First-principles data

At the collision-limit rate theory on ωB97M-V//ωB97X-D3(BJ) level, the gas-phase formation of TiHCl<sub>3</sub> and BH<sub>2</sub>Cl from TiCl<sub>4</sub> and BH<sub>3</sub> via ligand exchange (remark: not checked against measurements; no saddle was found, and the real rate may be far lower) shows a log10 of an upper bound on the fraction of collisions that lead to reaction at 100 °C in the high-pressure limit of -7.2, a log10 of an upper bound on the fraction of collisions that lead to reaction at 200 °C in the high-pressure limit of -5.4, a log10 of an upper bound on the fraction of collisions that lead to reaction at 300 °C in the high-pressure limit of -4.2 and a log10 of an upper bound on the fraction of collisions that lead to reaction at 400 °C in the high-pressure limit of -3.4.
According to collision-limit rate theory on ωB97M-V//ωB97X-D3(BJ), the gas-phase formation of Rh(C<sub>2</sub>H<sub>5</sub>)(CO)<sub>2</sub> and Zn(CH<sub>2</sub>CHCH<sub>2</sub>)(C<sub>2</sub>H<sub>5</sub>) from Rh(CH<sub>2</sub>CHCH<sub>2</sub>)(CO)<sub>2</sub> and Zn(C<sub>2</sub>H<sub>5</sub>)<sub>2</sub> via ligand exchange (remark: not checked against measurements; no saddle was found, and the real rate may be far lower; one step's saddle wasn't found in DFT) has a log10 of an upper bound on the fraction of collisions that lead to reaction at 100 °C in the high-pressure limit of -12.4, a log10 of an upper bound on the fraction of collisions that lead to reaction at 200 °C in the high-pressure limit of -9.7, a log10 of an upper bound on the fraction of collisions that lead to reaction at 300 °C in the high-pressure limit of -7.9 and a log10 of an upper bound on the fraction of collisions that lead to reaction at 400 °C in the high-pressure limit of -6.6.
According to collision-limit rate theory on ωB97M-V//ωB97X-D3(BJ), the gas-phase reaction Al(CH3CH(CH3)O)(CH3)2 + Si(NH2)(OSiH3)3 → Al(NHSi(OSiH3)3)(CH3)2 + CH3CH(CH3)OH (second reactant: a molecular model of an amino group on oxide; surface modeled: silicon oxynitride) (remark: not checked against measurements; no saddle was found, and the real rate may be far lower; the pair has a much lower bound form, so the molecule may stay on the site instead; the new group bends back onto the metal, which a surface may not allow) has a log10 of an upper bound on the fraction of collisions that lead to reaction at 100 °C in the high-pressure limit of -6.1, a log10 of an upper bound on the fraction of collisions that lead to reaction at 200 °C in the high-pressure limit of -5.2, a log10 of an upper bound on the fraction of collisions that lead to reaction at 300 °C in the high-pressure limit of -4.6 and a log10 of an upper bound on the fraction of collisions that lead to reaction at 400 °C in the high-pressure limit of -4.2.
At the collision-limit rate theory on ωB97M-V//ωB97X-D3(BJ) level, the reaction of CuI with CH<sub>3</sub>OH to form Cu(CH<sub>3</sub>O) and HI in the gas phase (remark: this method missed its lab check on rates; no saddle was found, and the real rate may be far lower) shows a log10 of an upper bound on the fraction of collisions that lead to reaction at 100 °C in the high-pressure limit of -24.3, a log10 of an upper bound on the fraction of collisions that lead to reaction at 200 °C in the high-pressure limit of -19.2, a log10 of an upper bound on the fraction of collisions that lead to reaction at 300 °C in the high-pressure limit of -15.8 and a log10 of an upper bound on the fraction of collisions that lead to reaction at 400 °C in the high-pressure limit of -13.5.